Crystal, Space group, Case, Method, Remark, Result
Si3N4/Si(001) stack, -, N atom (bonded to 3 Si at 1.73 to 1.74 Å; 2.8 Å from the defect's centre; 3.7 Å into the amorphous Si3N4 from the other interface) at an N vacancy (charge 0; spin moment 1 μB; 4.3 Å into the amorphous Si3N4 from the interface) in a stack, HSE06 hybrid DFT, one small model of the interface, "nitrogen partial atomic charge (IAO scheme, ground state) -1.11 e"
a Ge dangling bond (backed by two Si and one Ge) near the interface of SiO2 on relaxed Si0.25Ge0.75(001), -, "1.4 Å into the Si0.25Ge0.75 from interface 1, total charge +1, reaction: Ge-H → bare Ge + H in a nearby bond", HSE06 hybrid DFT, one path at one site in one model; this method missed its lab check, energy of the transition state relative to the neutral passivated site alone and a hole at the valence-band edge of Si0.25Ge0.75 2.25 eV; E_fin relative to the neutral passivated site and a separate hole at the Si0.25Ge0.75 VBM 1.70 eV
rearranged bare-surface C54-TiSi2(001) with 15.3 S atoms per nm² adsorbed, -, 1.57 nm² supercell, r2SCAN+rVV10, "a rebuilt layer, which a real surface needn't reach; from a provisional projection", "mean S-Si ICOHP for added S bonded to 2 Si -6.40 eV; ICOBI bond index of the S–Si bonds, averaged over added S with Si coordination number 2 0.90"
clean monoclinic HfO2(001) surface, -, "F atom (in C5HF6O2; bonded to C; F-C 1.32 Å; one of 2 alike) of reacted hexafluoroacetylacetone (enol) (split into C5HF6O2 (on Hf and O) and H (on O)), surface coverage 0.95 nm⁻²", HSE06 ΔSCF on r2SCAN+rVV10 geometries, "not checked against measurements; the surface is metastable, as it has a lower form; other products may be lower", "core-level F 1s binding-energy shift (relative to F bonded to C in gaseous Hhfac, F-C 1.35 Å) -1.09 eV"
[Fe(C2H3N3)2(H2O)4]3+ = [Fe(C2H3N3)2(OH)(H2O)3]2+ + H+ (aqueous), -, "ligand, in any protonation state: 1,2,4-triazole", ωB97M-V/SMD//B3LYP-D4 with 12 explicit outer waters, this method missed its lab check; the method's mean absolute error on like measurements is 1.6 log units, "dissociation constant (pKa, 25 °C) -1.5; standard Gibbs energy of reaction (Δ_rG°) at 25 °C -8.3 kJ/mol"
scission of surface-bound CHCO into surface-bound CH and CO on Ir(100), -, -, RPBE//rev-vdW-DF2, not checked against measurements, ΔE_rxn (species adsorbed separately) -1.40 eV
otherwise clean Si(111)-2×2 with adatoms, -, "loss peak (mostly the Ge-H stretch of GeH bonded to three Si) in the infrared difference spectrum (after less before, reacting groups only, field normal to the surface, 20 cm-1 line width) of the step H* + H* → H2(g) (at an adatom and the nearest rest atom (Si-H and Ge-H)), 1.5 nm² surface cell", r2SCAN+rVV10, not checked against measurements; the product may have lower forms, "loss of infrared intensity per cell, expressed as that of a single line of equal height 12 km/mol"
the gas-phase oxidative addition MoCp2 + GeH4 → MoH(GeH3)Cp2, -, -, r2SCAN-D4//ωB97X-D3(BJ), the same calculation in ωB97M-V missed its lab check on transition metals' reaction enthalpies, heat of reaction ΔH at 298 K -149.9 kJ/mol
HfZrO4, Pc, "tantalum–hydrogen defect pair (Ta_Hf–H_i), spin magnetic moments of 1 and 0 μB in charge states -1 and -2, respectively, metastable in charge state -1", DD-r2SCAN, a lower electronic state was found; such values missed their lab check, "lattice relaxation energy in charge state -1, starting from the relaxed structure of charge state -2 1.22 eV; S (q = -1, from the q = -2 geometry) 51; effective vibrational quantum ħΩ at charge -1 along the generalized coordinate Q between charge states -1 and -2 20 meV; lattice relaxation energy in charge state -2, starting from the relaxed structure of charge state -1 1.23 eV; S (q = -2, from the q = -1 geometry) 42; effective vibrational quantum ħΩ at charge -2 along the generalized coordinate Q between charge states -1 and -2 24 meV"
HfSiO4, I41/amd, "nitrogen replacing oxygen (N_O), spin magnetic moments of 1 and 0 μB in charge states +2 and +1, respectively, metastable in charge state +1", r2SCAN meta-GGA, one charge is never the lowest (negative U); the same atoms are lower as another defect, mass-weighted atomic displacement between the relaxed +2 and +1 charge states 2.19 amu^½ Å; largest shift in atomic position between the relaxed +2 and +1 charge states 0.13 Å
"hydroxylated monoclinic ZrO2(-111), with 4.5 bridging OH per nm²", -, "C atom (bonded to 3 H and C; one of 3 alike) of intact adsorbed dicobalt hexacarbonyl tert-butylacetylene, coverage 0.75 per nm²", r2SCAN on r2SCAN+rVV10 geometries, "at best metastable, as a reacted form is lower", Bader effective charge of carbon in the ground state -0.02 e; range of initial-state C 1s core-level shifts among like atoms (max − min) 0.11 eV
BN, F-43m, "B on N's site, charge +1, spin 1/2, about Cs symmetry, nucleus: N with 4 B at 1.54 to 1.59 Å, 2.39 Å from the atom with the most spin", HSE06 hybrid DFT, the ground state is unsure, ¹⁴N A-tensor eigenvalue of smallest magnitude 5.27 MHz; ¹⁴N A-tensor eigenvalue of intermediate magnitude 5.28 MHz; largest-magnitude principal value of the ¹⁴N hyperfine tensor 14.6 MHz; part of the ¹⁴N hyperfine constant a_iso due to core-electron spin polarization -2.60 MHz